Simulation summary

When a B-on-Sb substitution in gallium(III) antimonide (-2 charge state, 1 × 10²⁰ defects per cm³, excluding phonon scattering by free carriers) is calculated with PBEsol (partly with r²SCAN force constants) + T-matrix and Boltzmann transport (remark: the same calculation in r2SCAN missed its lab check on dopants that give free carriers; the defect's scattering is probably a little low; the host's gap nearly or wholly closes in this functional), the lattice thermal conductivity at 300 K with defect scattering from force-constant changes only is 22.2 W m-1 K-1.
We ran r2SCAN on an In atom (neighbours O at 2.02, 2.14, 2.19, 2.26 and 2.29 Å; H at 1.94 Å; nearest metal In at 3.07 Å; 1.94 Å from the defect) at an O vacancy holding two H (charge +2; as one H on metal and a hydroxyl; the missing O was bonded to 3 In and 1 Zn; nearest metals In at 2.0 Å, Zn at 2.1 Å, In at 2.3 Å, In at 2.7 Å and Ga at 3.1 Å) in amorphous phase of In-Ga-Zn-O with 4:2:3 cation stoichiometry (remark: such values missed their lab check, which had only other elements; a learned potential made the glass; the sign means little, as η is near 1) and found that its C_Q(¹¹⁵In) is 216 MHz and its quadrupolar asymmetry is 0.93.
We ran RPBE on rescaled rev-vdW-DF2 geometries on out-diffusion of boron at the (110) face of molybdenum (1.8 B nm⁻², initial state: lowest-energy site 2.15–4.3 Å deep, final state: lowest-energy site ≤ 2.15 Å deep) (remark: not checked against measurements) and found that its overall energy barrier without zero-point correction is 0.99 eV.
When a N interstitial in aluminium nitride (charge -2, spin 1/2, about Cs symmetry, nucleus: Al with 5 N at 1.92 to 2.06 Å, 1.97 Å from the atom with the most spin) is calculated with HSE06 (remark: this charge is never the stable one), the net unpaired spin inside the atomic Voronoi polyhedron is 0.017 electrons, the net s-electron spin within the atom's projector augmented-wave sphere is 0.001 electrons, the site-projected net spin of p character (PAW sphere) is 0.008 electrons and the Nd↑ − Nd↓ in the atom's PAW sphere is 0.007 electrons.
We ran transition-state theory on ωB97M-V//r²SCAN+rVV10 on tricarbonyl(trimethylenemethane)ruthenium adsorbed on a full inhibitor layer of aniline (bound by aniline + OH* → C6H6N* + H2O; 2.3 per nm²) on hydroxylated ZrO2(-111) in the monoclinic phase, with 4.5 bridging OH/nm² (1.33 nm² periodic slab, gas held at 10 Pa) (remark: not checked against measurements; with estimated vibrations) and found that its common logarithm of the fraction of sites occupied by the intact molecule at equilibrium at 250 °C, disregarding reactions is -4.6.
When the gas-phase reaction MoOI4 → MoOI3 + I is calculated with a collision-limit estimate on ωB97M-V//PBE0-D3(BJ) with Lindemann falloff (remark: not checked against measurements; spin-contaminated), the decadic logarithm of the maximum rate coefficient in s⁻¹ at 300 °C in 100 Pa of N2 is 6.2.
When the gas-phase dissociation Pd(allyl)(OH) → Pd(OH) + allyl is calculated with CCSD(T)//ωB97X-D3(BJ) (remark: not checked against measurements), the BDE at 0 K is 3.05 eV.
When an O atom (neighbours Ga at 2.10 Å (which has 4 O), In at 2.13 Å (6 O), In at 2.28 Å (5 O), In at 2.29 Å (7 O); 3.08 Å from the defect) at an O vacancy (charge +1; the missing O was bonded to 1 In and 2 Ga; nearest metals Ga at 1.7 Å, Ga at 1.7 Å, In at 2.6 Å, In at 3.6 Å and In at 3.9 Å) in a-In-Ga-O (cation ratio In:Ga = 1:1) is calculated with r2SCAN (remark: a learned potential made the glass; this form is never the stable one in HSE06), the s-channel spin population in the atom's projector augmented-wave sphere is 0.005 electrons and the spin-up minus spin-down p occupancy of the atom's PAW sphere is 0.053 electrons.
When the C40 VSi2(0001) / 7 atomic planes of N-terminated rock-salt TiN(111) / C40 VSi2(0001) junction (listed from the bottom up, matched at 3:7:3 surface cells, strained by up to 0.6%, each crystal's close-packed rows turned from the last one's by 18° then 18°) is calculated with PBEsol (remark: the same calculation in r2SCAN missed its lab check; an idealized interface; a lower structure may exist), the interfacial work of adhesion, TiN to upper VSi2 is 3.35 J m⁻².
We ran LAK on r²SCAN geometries on an O atom (bonded to 2 Ga and 2 Zn at 1.89 to 2.08 Å) in amorphous InGaZnO4 quenched at 270 K/ps (sample 8, generated by quenching, no defect introduced) (remark: such values missed their lab check; a learned potential made the glass) and found that its ¹⁷O quadrupole coupling C_Q (eQV_zz/h) is -2.28 MHz.
We ran PBEsol on the band of the O-H stretch of hydrogen-bonded OH bonded to Si (one mode per cell) at the reacting site after the step O-H* + Hf(NEtMe)4 → O-Hf(NEtMe)3* + HNEtMe on fully passivated Si(100)-2×1 with one OH on each dimer atom along one side of the row and one H on each along the other (cell area 1.2 nm²) (remark: the product may have lower forms) and found that its harmonic vibrational wavenumber ν̃ is 2739 1/cm.
When the reaction EtCpH* → (EtCp)* + H* on Al/Co-terminated CoAl(110) (EtCpH: 1-ethylcyclopentadiene) is calculated with rev-vdW-DF2 (remark: not checked against measurements), the ΔE_rxn (species adsorbed separately) is -0.24 eV.
We ran r²SCAN+rVV10 on Ca and Ta co-doped wurtzite AlN (8.33% and 4.17% of cation sites, respectively) (stress-free, Al42Ca4Ta2N48 SQS supercell, one configuration) and found that its static dielectric constant perpendicular to c at fixed strain is 8.52 and its clamped static relative permittivity along the c axis is 10.22.
We ran HSE06 on r²SCAN+rVV10 geometries on oxygen-deficient ferroelectric o-phase ZrO2 (Pca2_1), uncompensated, O-site vacancy fraction 3.12% ((001) film under -2% biaxial epitaxial strain, Zr32O62 cell) (remark: not checked against measurements) and found that its calculated band gap Eg (counting any defect levels) is 2.28 eV.
We ran RPBE//rev-vdW-DF2 on an adlayer of CuCp on Cu(111) (surface cell area 0.9 nm²) (remark: not checked against measurements) and found that its mean formation energy per adsorbate at 1.1 per nm², against Cu(s), CH4(g) and H2(g) is 6.90 eV, its mean formation energy per adsorbate at 3.3 per nm², against Cu(s), CH4(g) and H2(g) is 7.30 eV and its mean formation energy per adsorbate at 4.4 per nm², against Cu(s), CH4(g) and H2(g) is 7.61 eV.
We ran PBEsol ΔSCF on r²SCAN+rVV10 geometries on a Si atom (in H4NSi; bonded to 2 H and N, and to O of the surface) of the adsorbed product of the step O-SiH2(NEt2)* + NH3 → O-SiH2(NH2)* + HNEt2 (earlier: SiH2(NEt2)2 binds at O-H and loses NEt2 as HNEt2) on α-cristobalite SiO2(101) with 4.9 single silanols per nm² (coverage 0.61 per nm²) (remark: its lab check passed, but had no case like this; the product may have lower forms) and found that its Si 2p3/2 XPS binding energy referred to the vacuum level of the surface before adsorption and calibrated to a single measured peak is 107.57 eV and its Si 2p3/2 relative binding energy (substrate line set to zero) is -0.83 eV.
When phenol adsorbed on bare NiSi(010), in the setting Pnma, whose b is the shortest axis (coverage 0.89 per nm², intact) is calculated with vdW-DF2 (remark: the thin slab distorts; the surface is metastable, as it has a lower form), the shortest bond from adsorbate C to surface Si is 2.00 angstrom.
We ran rev-vdW-DF2 on the reaction Ir(EtCp)(cod)* → Ir(cod)* + (EtCp)* on Ir(211) (cod: 1,5-cyclooctadiene) and found that its transition-state Ir–C bond length for the bond being broken is 2.62 angstrom, its magnitude of the TS imaginary frequency with the slab atoms held fixed is 92 1/cm, its q_Bader(ads) at the TS is -0.03 e and its ZPE correction to the forward barrier is -0.03 eV.
We ran optB88-vdW on rev-vdW-DF2 geometries on an ordered monolayer of the amine C12H27N (R-NH2 → RNH2*, R = dodecyl) on bare (110)-oriented tungsten surface (packing density 3.54 molecules/nm², 1 per supercell) (remark: not checked against measurements; noisy by about 0.05 eV) and found that its bare-surface work function Φ0 is 5.06 eV.
When the Tc–Ru pair (neutral atoms, isolated) (lowest state identified, atoms colliding head-on, vs. initial relative kinetic energy) is calculated with scalar-relativistic PBE0 (remark: not checked against measurements), the closest-approach distance at 1 eV is 1.655 angstrom, the closest-approach distance at 3 eV is 1.600 angstrom, the closest-approach distance at 10 eV is 1.483 angstrom, the closest-approach distance at 30 eV is 1.325 angstrom, the closest-approach distance at 100 eV is 1.112 angstrom and the closest-approach distance at 300 eV is 0.905 angstrom.
When the Ne–Fe pair (neutral atoms, isolated) (lowest state identified, atoms colliding head-on, vs. initial relative kinetic energy) is calculated with scalar-relativistic ωB97M-V (remark: not checked against measurements), the closest-approach distance at 1 eV is 1.936 angstrom, the closest-approach distance at 3 eV is 1.602 angstrom, the closest-approach distance at 10 eV is 1.327 angstrom, the closest-approach distance at 30 eV is 1.086 angstrom, the closest-approach distance at 100 eV is 0.818 angstrom and the closest-approach distance at 300 eV is 0.590 angstrom.
When SrMg2Pd (Cmcm, #63) (structure optimized with r2SCAN, axes chosen so that b > c > a) is calculated with r2SCAN, the average carrier speed at the Fermi level is 6.49 ×10⁵ m/s.
When gaseous VMe2⁻ (quintet, anion of: dimethylvanadium) is calculated with ωB97X-D3(BJ), the q_Hirshfeld(V) is -0.15 e, the Hirshfeld charge on each CH3 ligand is -0.43 e, the Hirshfeld spin population on the V atom is 3.79 and the Hirshfeld spin population on each methyl ligand is 0.1.
We ran HSE06-D3(BJ)//r²SCAN+rVV10 on the reaction Zn (adatom) + In (top layer) → Zn (top layer) + In (adatom) (an adatom's exchange into the top layer) on clean (10-10) surface of InN (1.61 nm² surface cell) (remark: not checked against measurements) and found that its forward activation energy is 0.98 eV and its energy barrier of the reverse step is 1.63 eV.
When the gas-phase reaction TiH4 + HF → TiH3F + H2 is calculated with ωB97M(2)//PBE0-D3(BJ) (remark: not checked against measurements), the ΔH_rxn at 298 K is -244.0 kJ mol⁻¹.
When a N vacancy in beta-trisilicon tetranitride (nitrogen site having 3 silicon neighbours, mean distance 1.73 Å, excess of spin-up over spin-down worth 1 μB at charge +2 and 0 μB at charge +1) is calculated with HISS (remark: one charge is never the lowest (negative U); such values missed their lab check), the vertical photoluminescence energy for electron capture at charge +2 is 4.14 eV and the vertical absorption energy for exciting a valence band electron to the defect at charge +2 is 2.48 eV.
We ran r²SCAN+rVV10 on Os grown pseudomorphically on Au(100) (2 ML coverage) and found that its work function Φ is 5.27 eV, its shortest distance between the first layer and substrate Au atoms is 2.92 angstrom, its average Bader charge of the first-layer atoms is 0.18 e, its top-layer spin magnetic moment per atom (Hirshfeld, absolute value) is 0.42 μB and its d-band center of the top layer relative to the Fermi level is -1.69 eV.
We ran PBE0-D3(BJ)//ωB97X-D3(BJ) on dissociative ionization of gaseous VO(NH2)3 by electron impact to give VO(NH2)2 + NH2⁺ + 2 e⁻ (remark: not checked against measurements) and found that its thermochemical onset at 0 K is 14.07 eV.
We ran PBE0-D3(BJ)//ωB97X-D3(BJ) on the gas-phase ion-pair formation e⁻ + Al(OEt)2 → Al(OEt)⁺ + OEt⁻ + e⁻ (remark: not checked against measurements) and found that its thermochemical onset at 0 K is 9.72 eV.
When an O vacancy neighboring a Si-on-Hf substitution in monoclinic hafnium(IV) oxide (charge +2, on the O site with 3 Hf at 2.04 to 2.14 Å and the O site with 4 Hf at 2.14 to 2.25 Å, atom: Si with 4 O at 1.67 to 1.70 Å, part of the defect) is calculated with HSE06 ΔSCF on r²SCAN geometries (remark: such values missed their lab check; the frozen core may make Si's shifts 10 to 20% too large), the ΔEB(Si 2p) relative to Si_Hf (q = 0) is 0.29 eV.
When a trilayer slab of one MoSe2 layer beneath two WSe2 layers with atomic planes in the sequence AbA BaB AbA (registry given bottom first, anions in caps, strained to a shared lattice constant a) is calculated with r²SCAN+rVV10 (remark: not checked against measurements), the Γ-point valence band edge referenced to the upper vacuum level is -5.143 eV, the fraction of the VBM state localized on layer 1 from the bottom is 14 %, the fraction of the VBM state localized on layer 2 from the bottom is 61 %, the fraction of the VBM state localized on layer 3 from the bottom is 25 %, the EC(K) − E_vac,top is -3.967 eV and the CBM weight on layer 1 from the bottom is 100 %.
We ran r²SCAN with HSE06 band edges on interstitial Ti in cubic BAs (F-43m) (with the pure elements as reservoirs) (remark: a lower state may be missing; not checked against measurements) and found that its formation energy (EF = Eg/2) is 3.69 eV and its stable charge state q at midgap EF is 1 e.